DFT-r2SCAN run on ZnTe [F-43m], -1% biaxial strain in the (001) plane finished: calculated smallest direct gap = 1.806 eV [lab value: unstrained ZnTe (F-43m): band gap = 2.26 eV (298 K)]
revM06 run on GaAl3AsSb3 [P3m1], +2.4% uniaxial strain along [0001] finished: calculated smallest direct gap = 1.630 eV, energy relative to the unstrained cell = 4.456 meV/atom, uniaxial stress, positive in tension = 2.517 GPa
r2SCAN0 run on Sc2YAl2N5 [R-3m] finished: calculated smallest direct gap = 3.565 eV
DFT (LDA) run on Si7C [I-42m] finished: calculated smallest direct gap = 0.257 eV
DFT-HSE06 run on ordered In0.6Ga0.4N [R3m] finished: calculated smallest direct gap = 1.025 eV, hole mass (harmonic mean over directions) = 0.272 m_e
DFT-HSE06 run on Mg6SeTe5 [R3] finished: calculated smallest direct gap = 3.163 eV
DFT (LDA) run on stannite CZSiS [I-42m] finished: calculated smallest direct gap = 1.178 eV [lab value: Cu2ZnSiS4 (wurtz-stannite, Pmn21): smallest direct gap = 3.32 eV (300 K)]
HISS run on RbKS5 [Cm], at 3 GPa finished: calculated smallest direct gap = 2.793 eV